Simulation summary

With r2SCAN on r2SCAN+rVV10 geometries, we obtain for hexagonal 2H-WS2 (P63/mmc) with S sites 2.08% occupied by Cl (7.7×10²⁰ dopants/cm³) (3D bulk layered phase, charge-neutral ordered dopants, undoped r2SCAN+rVV10 cell, 3m dopant site, no spin-orbit) (remark: not checked against measurements; another form is close in energy, and other methods may prefer it) a shift on doping of the fourth-lowest level into which the conduction band edge splits of 0.008 eV and a spectral weight of the fourth-lowest level into which the conduction band edge splits of 22 %. With LAK on r2SCAN+rVV10 geometries, we obtain for 2H-WS2 (P63/mmc) with Sn on 4.17% of the W sites (7.7×10²⁰ cm⁻³) (bulk layered crystal, periodic array of neutral dopants, at the undoped r2SCAN+rVV10 lattice, no spin-orbit coupling) (remark: not checked against measurements; its carriers are neither clearly free nor bound) a shift on doping of the fourth-lowest level into which the conduction band edge splits of 0.189 eV and a spectral weight of the fourth-lowest level into which the conduction band edge splits of 23 %.